With HSE06, we obtain for palladium on the nickel site (Pd_Ni) (site 2 of 2) in RuNi4Si10 (C2/m) (1 in 12) a ΔE_sub of 0.44 eV. With SOGGA, we obtain for the (11-20) surface of RbMgSbBr6 (P312) (10.6 Å film) a conduction band minimum below the vacuum level of 3.73 eV.